First-principles data

| compound | case | functional | remark | N↑ − N↓ in the atom's Voronoi cell [electrons] | local s-channel spin population (PAW-sphere projection) [electrons] | PAW-sphere p spin population of the atom [electrons] | atomic d spin population ρd (PAW sphere) [electrons] |
|---|---|---|---|---|---|---|---|
| c-Si | Ag_{Si}, charge -1, spin 1, about C3v symmetry, nucleus: Si with 3 Si at 2.32 to 2.35 Å and 1 Ag at 2.46 Å, 2.46 Å from the atom with the most spin, mean of 3 alike | HSE06 | the ground state is unsure | 0.293 | 0.020 | 0.108 | 0.002 |